Fm-3m Co2FeSi(110) on F-43m GaP(110) | r2SCAN+rVV10 with HSE06 band edges (remark: this method failed a lab check: a barrier's change between two metals on one substrate) | electron barrier height: 0.58 eV | hole barrier height: 1.64 eV
HfRh on a CdTe(110) substrate | r2SCAN with HSE06 band edges (remark: this method failed its lab check) | electron barrier height: -0.04 eV | hole barrier height: 1.28 eV
NbRh on a GaSb(001) substrate | r2SCAN with HSE06 band edges (remark: this method failed its lab check) | electron barrier height: 0.32 eV | hole barrier height: 0.22 eV
Pnma PtSi(101) on P-4m2 AlGaAs2(112) [zincblende (110)] | r2SCAN+rVV10 with HSE06 band edges (remark: this method failed a lab check: a barrier's change between two metals on one substrate) | electron barrier height: 1.13 eV | hole barrier height: 0.62 eV
Rb2PtC2(10-10) covered by NdZn(110) | r2SCAN+rVV10 with HSE06 band edges (remark: this method failed a lab check: a barrier's change between two metals on one substrate; 4f levels left out) | electron barrier height: 0.07 eV | hole barrier height: 1.42 eV
WNi4 on a ZnO(0001) substrate | r2SCAN with HSE06 band edges (remark: this method failed its lab check) | electron barrier height: 0.08 eV | hole barrier height: 2.42 eV
trigonal SiO2(10-10) covered by Mo2C(010) | r2SCAN+rVV10 with HSE06 band edges (remark: this method failed a lab check: a barrier's change between two metals on one substrate) | electron barrier height: 2.80 eV | hole barrier height: 5.07 eV
LaIr5 on a diamond(111) substrate | r2SCAN with HSE06 band edges (remark: this method failed its lab check) | electron barrier height: 3.96 eV | hole barrier height: 1.34 eV
CuGaSe2(110) covered by Ti2AlC(0001) | r2SCAN+rVV10 with HSE06 band edges (remark: this method failed a lab check: a barrier's change between two metals on one substrate) | electron barrier height: 0.02 eV | hole barrier height: 1.34 eV
hexagonal MoS2(0001) covered by LaTe(100) | r2SCAN+rVV10 with HSE06 band edges (remark: this method failed a lab check: a barrier's change between two metals on one substrate) | electron barrier height: 0.45 eV | hole barrier height: 0.99 eV
ZrCr2 on GaN(000-1) | r2SCAN with HSE06 band edges (remark: this method failed its lab check) | electron barrier height: 1.23 eV | hole barrier height: 1.92 eV
Cr3Si on InAlP2(001) | r2SCAN with HSE06 band edges (remark: this method failed a lab check: a barrier's change between two contacts on one III–V crystal; this method failed a lab check: a barrier's change between two nitrides or other such compounds on Si or Ge) | electron barrier height: 1.06 eV | hole barrier height: 1.17 eV
Mo2N on a c-BN(110) substrate | r2SCAN with HSE06 band edges (remark: this method failed its lab check) | electron barrier height: 3.18 eV | hole barrier height: 2.60 eV
CaBr2(100) covered by Ni3Se2(10-11) | r2SCAN+rVV10 with HSE06 band edges (remark: this method failed a lab check: a barrier's change between two metals on one substrate) | electron barrier height: 2.95 eV | hole barrier height: 2.93 eV
(001)-oriented TiSi contact on (111)-oriented silicon, with sulfur substituted for silicon at the interface, 1.95 x 10^14 cm^-2 | r2SCAN (remark: a lone dopant may differ; an idealized interface; this method failed its lab check) | electron injection barrier at the contact: 0.14 eV | Schottky barrier height for holes: 0.63 eV
YH2 on a 4H-SiC(000-1) substrate | r2SCAN with HSE06 band edges (remark: this method failed its lab check) | electron barrier height: 1.83 eV | hole barrier height: 1.31 eV